Simulation summary

We ran HSE06 on a two-dimensional crystal of ordered W0.5Mo0.5O3 (Pm) (layer count 2) and found that its computed band gap is 1.94 eV.

We ran GW (G₀W₀@r2SCAN) on ordered AlAs0.5Sb0.5 (Fdd2) and found that its computed band gap is 1.85 eV.

When a RhAg2F8(001) slab (C2/m) (8.7-Å-thick slab) is calculated with HSE06 (remark: doubtful), the computed band gap is 0.92 eV.

When the (110) surface of Zr2N2O (C2/m) (11.7 Å film) is calculated with PBEsol, the computed band gap is 1.47 eV.

When a film, in (101) orientation, of Th2Ge (about 12 Å thick, with zinc in place of the outermost germanium) is calculated with HSE06, the computed band gap is 0.00 eV.

We ran HISS on an YHOSe(010) slab (P21/m) (17.8-Å-thick slab) and found that its computed band gap is 3.66 eV.

We ran HSE06 on an ordered Sn0.5Ge0.5(10-11) slab (P63/mmc) (H-terminated 10.9 Å slab) and found that its computed band gap is 1.12 eV.

When a RbHgF2Br(010) slab (P21/m) (4.8-Å-thick slab) is calculated with LDA, the computed band gap is 2.61 eV.